[harmonic transition-state theory on r²SCAN+rVV10//rev-vdW-DF2] the reaction Ta(NH3)F3* → TaF3* + NH3* on N-terminated ε-TaN(10-11) (remark: the same calculation in rev-vdW-DF2 missed its lab check on barriers): log10(kf/s⁻¹) at 200 °C = 9.1, log10(kf/s⁻¹) at 300 °C = 9.8, log10(kf/s⁻¹) at 400 °C = 10.3, log10 of the reverse rate constant in s⁻¹ at 300 °C, per site at unit coverages = 3.3
[transition-state theory on r²SCAN+rVV10] amorphous SiO2 with 4.1×10¹⁴ OH/cm², reaction C2F3O2* + H* → CF3COOH at a full inhibitor layer of CF3COOH (bound by CF3COOH + OH* → C2O2F3* + H2O; 3.4 per nm²), slab cell with a surface area of 1.45 nm² (remark: this method missed its lab check on layers' densities and losses; a lower path may exist; one patch of a glass that a learned potential made; the adsorbed product is no minimum; the loss may only thin the layer; the products lie above the transition state; the slab has a lower form): lg(r_net / s⁻¹) per site, competing pathways excluded, T = 150 °C = 1.6, lg(r_net / s⁻¹) per site, competing pathways excluded, T = 250 °C = 4.8, lg(r_net / s⁻¹) per site, competing pathways excluded, T = 350 °C = 6.8, lg(r_net / s⁻¹) per site, competing pathways excluded, T = 450 °C = 8.1
[ωB97M-V/SMD//B3LYP-D4] sixth transition state in the aqueous cleavage of the Ge-O bond of Ge(OH)2F-OSiH3 (a cluster model of SiGe's oxide) by HF with H3O⁺, 3 further explicit waters, etchant at 1 mol/L, its parts already together, associative path; at this point: Ge-O breaks: Wiberg bond order (WBO) of the germanium–oxygen bond to the leaving group = 0.07, net atomic charge of the germanium centre from intrinsic atomic orbitals = 1.83 e, IAO-derived partial atomic charge on the O being displaced = -0.90 e
[optB88-vdW//rev-vdW-DF2] splitting of molecularly adsorbed Si2 into 2 Si adatoms on Al/Sc-terminated Al3Sc(111) (remark: not checked against measurements): reaction energy for separately adsorbed reactants and products = -0.65 eV
[HSE06 on r²SCAN geometries] amorphous Ga-Zn oxide (Ga:Zn = 1:1), O atom (bonded to 4 Zn at 1.92 to 2.04 Å), defect-free, quenched sample 2 (remark: such values missed their lab check; a learned potential made the glass): electric quadrupole coupling constant C_Q of the O-17 nucleus = 3.17 MHz
[rev-vdW-DF2] MoBr3 adsorbate on Mo(111) (remark: this method missed its lab check on binding energies; some starts fell apart, so it may be short-lived): adsorption free energy in the harmonic approximation at 200 °C and 10 Pa = -6.08 eV, adsorption free energy in the harmonic approximation at 300 °C and 10 Pa = -5.79 eV, adsorption free energy in the harmonic approximation at 400 °C and 10 Pa = -5.51 eV
[harmonic transition-state theory on rev-vdW-DF2] reaction Rh(CH3CH(CH2)CH3)F* → Rh(CH3CH(CH2)CH3)* + F* on Al/Rh-terminated RhAl(110) (remark: this method missed its lab check on barriers): log10(kf/s⁻¹) at 200 °C = 10.4, log10(kf/s⁻¹) at 300 °C = 10.8, log10(kf/s⁻¹) at 400 °C = 11.1, log10 of the reverse rate constant in s⁻¹ at 300 °C, per site at unit coverages = 7.0
[scalar-relativistic MP2] neutral Pd atom interacting with a neutral La atom in vacuum, lowest state found, referenced to the free atoms (remark: not checked against measurements): interaction potential at an internuclear distance of 2 Å = -2.821 eV, interaction potential at an internuclear distance of 2.2 Å = -4.038 eV
[r²SCAN + Landauer transport] interstitial B at the (101) twin boundary of C54-TiSi2, solute loading 2.49 atoms nm⁻², a the shortest axis, c the longest (remark: this method missed its lab check on pure metals' clean boundaries; the solute hardly binds there; the solute's site lies off the boundary plane; may not be converged): change in specific resistance relative to the clean grain boundary = 0.651 fΩ m², area-normalized resistance = 1.63 fΩ m², mean electron reflection probability = 51.2 %, G/A (Landauer) = 0.3138 ×10¹⁵ S/m²
[detailed balance with unit sticking on rev-vdW-DF2] Al-terminated Al3Ta(110) slab carrying adsorbed Al(CH3CH(CH2)CH3)I2 (remark: this method missed its lab check on binding energies): desorption rate constant at 200 °C, log10(k/s⁻¹) = -5.7, desorption rate constant at 300 °C, log10(k/s⁻¹) = -1.6, desorption rate constant at 400 °C, log10(k/s⁻¹) = 1.3
[PBEsol] Hf-substituted wurtzite GaN (cation-site fraction 18.8%) with compensating cation vacancies (cation-site fraction 6.25%), zero stress, one Ga36Hf9N48 special quasirandom structure (SQS), single-domain (remark: the same calculation in r2SCAN+rVV10 missed its lab check): piezoelectric tensor component d31 = -3.4 pm/V, piezoelectric tensor component d15 = -4.0 pm/V
[HSE06 (relaxed in HSE06)] F_O in amorphous In-Zn oxide (In:Zn = 2:1), on a fourfold-coordinated O site with In (2.11, 2.14, 2.16 Å) and Zn (2.39 Å) neighbors in the pristine host (remark: a learned potential made the glass; not checked against measurements; one site in one model): reaction energy Er for occupying the vacant O site from ½F2 (charge state going from 0 to +1, electron chemical potential at the CBM, negative if downhill) = -5.44 eV, reaction energy Er for occupying the vacant O site from ½F2 (charge state going from +2 to +1, electron chemical potential at the CBM, negative if downhill) = -3.59 eV
[optB88-vdW//r²SCAN+rVV10] unpassivated (010)-oriented NiSi (Pnma axes, with b the smallest lattice constant), reaction BuSH → SBu* + H* (by S-H scission; BuSH = butanethiol), slab cell with a surface area of 1.13 nm² (remark: not checked against measurements; the slab has a lower form): reaction energy before product desorption, relative to the separated reactants = -2.26 eV
[LAK on r²SCAN geometries] a-In–Ga–Zn–O with cation ratio In:Ga:Zn = 2:1:1, O atom (bonded to 1 In, 1 Ga and 1 Zn; 3.57 Å from the defect) at interstitial H (charge -1; as H on metal; nearest metals In at 1.7 Å, In at 2.1 Å, Zn at 2.5 Å, In at 3.2 Å and In at 3.4 Å) (remark: such values missed their lab check; a learned potential made the glass; usually not the lowest form at this charge; includes a lasting rearrangement of the glass): electric quadrupole coupling constant C_Q of the O-17 nucleus = 4.40 MHz
[r²SCAN+rVV10] amorphous Al2O3 with 7.2 OH per nm², reaction Hf(NO3)4 → Hf(NO3)3* + NO3*, 1.11 nm² cell (remark: this method missed its lab check on barriers; a lower path may exist; one patch of a glass that a learned potential made; other bonds change too; the slab has a lower form): ETS − E(separated reactants) = -0.58 eV
[r²SCAN+rVV10 with HSE06 band edges] As2Se3 (space group C2/m), W on As's site, on the 4i site with 6 Se neighbours at a mean 2.68 Å (remark: spin-orbit coupling matters here, and is left out; less sure for a partly filled d or f shell; this method missed its lab check): (3+/+) defect level above the top of the valence band = 0.39 eV, (3+/+) defect level below the bottom of the conduction band = 0.67 eV